| Compound | Symmetry | System | Theory | Remark | Result |
|---|---|---|---|---|---|
| SnSSe | - | nanosheet | PBE | doubtful | electron affinity (EA) 5.18 eV |
| tetragonal MgTaNbO6 | P-42_1m | ε_[001] = -0.8%, uniaxial | r2SCAN | - | average lateral strain 0.241 % |
| hexagonal FeTaP2I2 | P-6m2 | +1.6% (0001) biaxial strain | PBE+D3(BJ) | - | out-of-plane strain ε⊥ for the (0001) orientation -0.183 % |
| orthorhombic Pd3Cu | Cmmm | +1.6% biaxial (001) strain at constant perpendicular cell length | PET-OMAD-S (machine-learned potential) | - | E_strained − E_unstrained 8.338 meV per atom; average in-plane stress (tensile positive) 5.827 GPa |
| rhombohedral CuAl3 | R-3m | +1.5% (11-20) biaxial strain | PBE | - | N(E) within ~0.2 eV of EF 0.358 states/eV per atom; average band velocity magnitude at EF 10.24 10⁵ m/s; E_strained − E_unstrained 2.563 meV per atom |
| CdZnO2 | P3m1 | -2.25% biaxial strain in the (0001) plane | PBEsol | - | out-of-plane strain ε⊥ for the (0001) orientation 2.120 % |
| tetragonal LaTiO2Te | P4/mmm | - | PBEsol | - | mean atomic volume 18.2 A^3/atom |
| monoclinic Hf4Se7Te | Pm | +3% (001) biaxial strain | PET-OMAD-S+D3(BJ) (machine-learned potential) | - | mean atomic volume 24.1 A^3/atom |
| orthorhombic Be2CrO4 | Pbam | - | PBE+U | - | mean atomic volume 9.4 A^3/atom |
| Al7PAs6 | R3 | - | r2SCAN | - | hole effective mass (harmonic mean over directions) 0.282 mₑ |
| Sr2CaHf3O9 | P4/mmm | at 4.5 GPa | MACE-MPA-0 (machine-learned potential) | - | mean atomic volume 13.7 A^3/atom |
| SrCr2O5 | C2/m | - | PBE+U | - | unit-cell edge length a 16.49 Å; b-axis lattice constant 3.836 Å; c-axis length 9.418 Å; angle between the a and c axes of the conventional cell 101.7 degrees |
| YIn5N6 | P2/m | on the lattice of YSc5N6 | PBEsol | - | electron band mass 0.13 mₑ |
| La2NiSiO6 | P-1 | - | PBE | - | unit-cell edge length a 5.406 Å; b-axis lattice constant 5.412 Å; c-axis length 5.438 Å; mass density 6.737 g/cc; average nearest-neighbor distance 1.961 Å |
| orthorhombic Cu2In3Sn | Amm2 | at 1.5 GPa | PBEsol | - | mean atomic volume 19.8 A^3/atom |
| WMo3Te8 | Imm2 | -1% uniaxial strain along [100] | rev-vdW-DF2 | - | E_strained − E_unstrained 1.013 meV per atom; uniaxial tensile stress (negative in compression) -1.248 GPa |